wurtzite AlN (P63mc), B on Al's site next to Be on Al's site, charge 0, spin 1/2, about C1 symmetry, nucleus: N with 4 Al at 1.87 to 1.90 Å, 2.93 Å from the atom with the most spin by DD-PBE0 on HSE06 geometries -> a_iso(¹⁴N) 1.88 MHz, dipolar hyperfine coupling T of ¹⁴N (A∥ = A_iso + 2T) 1.44 MHz, ¹⁴N quadrupole coupling constant e²qQ/h -0.10 MHz, net unpaired spin inside the atomic Voronoi polyhedron 0.023 electrons